Simulation summary

compound, symmetry, system, functional, remark, result
shcherbinaite (V₂O₅), -, "biaxially strained by -3.6% in the (001) plane, cell otherwise fixed", r2SCAN, doubtful, hole mass (harmonic mean over directions) 2.052 m_e
Ba₃PbTa₂O₉, P6₃/mmc, -, r2SCAN, -, hole mass (harmonic mean over directions) 0.919 m_e
WMo₃S₄Se₄, P3m1, "biaxial ε_∥ = -1%, (0001) plane", GFN1-xTB (tight binding), doubtful: it relaxed to a cell whose proportions differ from the given one's by over 8%, "hole mass (harmonic mean over directions) 1.284 m_e; energy relative to the unstrained cell 2.159 meV/atom; mean in-plane stress, positive in tension -1.887 GPa"
spinel MgRh₂O₄, Fd3̄m, "biaxial ε_∥ = -1%, (111) plane", PBEsol, -, "hole mass (harmonic mean over directions) 2.971 m_e; energy relative to the unstrained cell 1.908 meV/atom; mean in-plane stress, positive in tension -2.555 GPa"
HfZrO4, I41/a, -, TPSS, doubtful, hole mass (harmonic mean over directions) 1.592 m_e
Cd₃Zn₃SSe₅, P3m1, -, RPBE, -, hole mass (harmonic mean over directions) 0.316 m_e
Hf₂GeSiO₈, I4̄, "biaxial ε_∥ = +2.4%, (110) plane", PBE, doubtful, hole mass (harmonic mean over directions) 1.494 m_e
MgTiO3, R-3, on the lattice of MgSnO3, PBE, doubtful, hole mass (harmonic mean over directions) 2.240 m_e
Si2N2O, Cmc21, +1% biaxial strain in the (100) plane, PBE+D3, -, hole mass (harmonic mean over directions) 2.277 m_e
ScGaO₃, R32, -, PBEsol, doubtful, hole mass (harmonic mean over directions) 1.406 m_e
TlSe-type KInS2, I4/mcm, -, r2SCAN, -, hole mass (harmonic mean over directions) 1.029 m_e
MgCdCu₄Si₂Se₈, Pm, "biaxial ε_∥ = -2%, (001) plane", PBE, -, hole mass (harmonic mean over directions) 0.384 m_e
Li2CdSiO4, C2221, +1% uniaxial strain along [001], PBE, doubtful, hole mass (harmonic mean over directions) 3.211 m_e
Mg₂SnSiO₆, R3, -, PBE, -, hole mass (harmonic mean over directions) 2.157 m_e
SnTiSi₂O₈, Cmmm, -, r2SCAN, -, hole mass (harmonic mean over directions) 1.501 m_e; shear modulus (Hill average) 150.1 GPa; Young's modulus (Hill average) 378.6 GPa
ScBN2, Pmm2, -, TPSS, -, hole mass (harmonic mean over directions) 1.130 m_e
tetragonal LiInO₂, -, "biaxial ε_∥ = -2.4%, (001) plane", RPBE, -, "hole mass (harmonic mean over directions) 1.221 m_e; energy relative to the unstrained cell 8.222 meV/atom; mean in-plane stress, positive in tension -4.045 GPa"
SnSiO₄, C2, "biaxial ε_∥ = -3%, (001) plane", PBE, doubtful, hole mass (harmonic mean over directions) 6.914 m_e
Ga3Al3Sb3Bi2As, Cm, at 6 GPa, PBE, -, hole mass (harmonic mean over directions) 0.107 m_e
Pb₂TiSnO₆, Pmm2, -, PBEsol, -, hole mass (harmonic mean over directions) 0.597 m_e
Zr₃SiO₈, Pmm2, using the Zr₃TiO₈ cell parameters, PBEsol, doubtful, hole mass (harmonic mean over directions) 1.212 m_e
W₂TeO₉, Cmmm, -, PBE, doubtful, hole mass (harmonic mean over directions) 1.750 m_e
Ba₂HgB₂O₆, R3̄m, pressurized to 7.5 GPa, PBE, doubtful, hole mass (harmonic mean over directions) 1.316 m_e
Cs₂Ni₃P₂I₂, Fmm2, pressurized to 2 GPa, PBEsol, -, hole mass (harmonic mean over directions) 3.334 m_e